First-principles data

Task: estimate the PET-MAD, by classical dynamics result for C54 titanium disilicide (temperature: 1600).
Answer: linear thermal expansivity α averaged over 300–1600 K in MD with a foundation potential 15.3 ×10⁻⁶ K⁻¹

Task: estimate the PET-OMat, by classical dynamics result for FeSi17N24 (Pm) (temperature: 1600).
Answer: linear thermal expansivity α averaged over 300–1600 K in MD with a foundation potential 4.6 ×10⁻⁶ K⁻¹